According to r2SCAN + transition-state theory with a kT/h prefactor, oxygen vacancy near the a-HfO2/a-InGaZn4O7 interface (1.8 Å into the amorphous InGaZn4O7 from interface 1, total charge +2, reaction: H in the O vacancy + H on a nearby anion → the vacancy + H2) (remark: one path at one site in one model; the reactants have a lower arrangement; not checked against measurements) has a log10(kf/s⁻¹) with zero-point energy correction at 125 °C of 2.1 and a log10(kf/s⁻¹) with zero-point energy correction at 400 °C of 6.7.
According to RPBE//rev-vdW-DF2, MoO(C6H6)* dissociation to Mo(C6H6)* + O* at the (110) surface of molybdenum (remark: the saddle has no imaginary mode on a rigid slab; the barrier may be too low, as DFT didn't follow the whole path) has an activation barrier relative to the adsorbed reactant of 0.80 eV.
At the ωB97M-V//ωB97X-D3(BJ) level, the gas-phase dissociative ionization e⁻ + aniline → Ph⁺ + NH2 + 2 e⁻ shows a thermodynamic threshold energy at 0 K of 12.56 eV.
At the rev-vdW-DF2//r2SCAN+rVV10 level, CF2 adsorbed on GaN(0001), with OH on three in four of the top Ga atoms and H2O on the rest (coverage 0.95 per nm², intact) (remark: not checked against measurements; the slab has an unscreened polarization field; the surface is metastable, as it has a lower form; at best metastable, as a reacted form is lower in r2SCAN+rVV10) shows an adsorption energy (negative if bound) of -0.60 eV.
At the RPBE ΔSCF on r2SCAN+rVV10 geometries level, a C atom (in C13H17HfO; bonded to 3 C and Hf; one of 2 alike) of reacted Hf(MeCp)2Me(OMe) (split into C13H17HfO (on Ru) and CH3 (on Ru)) on pristine ruthenium (0001) substrate (coverage 0.63 per nm²) (remark: its lab check passed, but had no case like this; other products may be lower) shows a C 1s core-electron binding energy (CEBE) from EF on a scale anchored to one measured line of 284.68 eV.
According to DFT (r2SCAN), an extra Mo atom in fluorosilicate glass (SiOF) with 7% F (charge 0, mean over cells' lowest sites) (remark: this method missed its lab check; the glass is a bond-switching model) has a minimum interatomic distance to Mo of 1.97 Å.
At the ωB97X-D3(BJ) level, gaseous BF3(OH2) (name: aquatrifluoroboron) shows a shortest B–F bond length (central atom to ligand) of 1.342 Å, a longest B–F distance from the central atom to a ligand of 1.356 Å, a B–O interatomic distance of 1.809 Å, a smallest ∠(F–B–F) of 116 degrees, a widest F–B–F angle of 117 degrees and a smallest fluorine–boron–oxygen angle of 100 degrees.
According to transition-state theory with Eckart tunneling on PBE0-D3(BJ)//ωB97X-D3(BJ), the gas-phase reaction HfI4 + cyclo[OSiH2OSiH2OSiH2OSiH2] → Hf(OSiH2OSiH2OSiH2OSiH2I)I3 (second reactant: a molecular model of a siloxane ring of four Si; surface modeled: silica) (remark: not checked against measurements; another of the model's groups binds in the highest saddle, which may lie too low) has a log10 rate constant (cm3 molecule-1 s-1, 100 °C, high-P limit) of -21.9, a log10 rate constant (cm3 molecule-1 s-1, 200 °C, high-P limit) of -20.6, a log10 rate constant (cm3 molecule-1 s-1, 300 °C, high-P limit) of -19.8 and a log10 rate constant (cm3 molecule-1 s-1, 400 °C, high-P limit) of -19.1.
At the r2SCAN+rVV10//rev-vdW-DF2 level, the reaction C2H4* → 2 CH2* on Sc/Si-terminated ScSi(010) (axes c < a < b) (remark: the same calculation in rev-vdW-DF2 missed its lab check; the program warned about an electronic state) shows an activation barrier relative to the adsorbed reactant of 2.06 eV and a transition-state level on the energy profile, with the gas-phase reactant as zero of 1.04 eV.
At the ωB97M-V//r2SCAN+rVV10 level, Ti(OiPr)4 adsorbed on bare bixbyite In2O3(111) (coverage 0.56 per nm², intact) (remark: not checked against measurements) shows an adsorption energy (negative if bound) of -3.26 eV.
At the RPBE level, Ag on a lattice site complexed with a single vacancy in Al (in the lowest form on its migration path) (remark: the same calculation in PBEsol missed its lab check) shows a lowest principal elastic dipole moment (positive sign: defect expands the lattice) of -1.8 eV, a middle principal value of the elastic dipole tensor Pij (positive = expands the crystal) of -1.6 eV and an elastic dipole tensor, max. principal value (> 0 for expansion) of -1.4 eV.
According to B2GP-PLYP-D3(BJ)//ωB97X-D3(BJ), the gas-phase ion-pair formation e⁻ + P(NMe2)2 → P(NMe2)⁺ + NMe2⁻ + e⁻ (remark: not checked against measurements) has a thermodynamic threshold energy at 0 K of 9.06 eV.